With r²SCAN+rVV10, we obtain for OsTb$_4$Br$_4$ (C2/c) a mean Bader charge on terbium atoms of 1.50 e, a mean Bader charge on osmium atoms of -2.88 e and a mean Bader charge on bromine atoms of -0.78 e.
Calculations on Pd$_{12}$Ni$_5$Fe (Cmmm) with r2SCAN yield a density of states at the Fermi energy of 0.72 per eV per atom.
With r2SCAN, we obtain for SrAg11Zn (C2/m) an unscreened Drude plasma frequency ħω_p of 5.93 eV, a minimum unscreened plasma energy over polarizations of 5.22 eV, an energy of the lowest plasmon mode of 7.33 eV, a −Re(ε)/Im(ε) at a wavelength of 633 nm of 2.6, a solar absorptance of an opaque sample of 16 % and a visible light transmission (VLT) through a 10 nm film of 43 %.
Calculations on Cs4Na3CeF12 (Im-3m) with r2SCAN yield a mean Bader charge on cesium atoms of 0.92 e, a mean Bader charge on sodium atoms of 0.90 e, a mean Bader charge on cerium atoms of 2.58 e and a mean Bader charge on fluorine atoms of -0.75 e.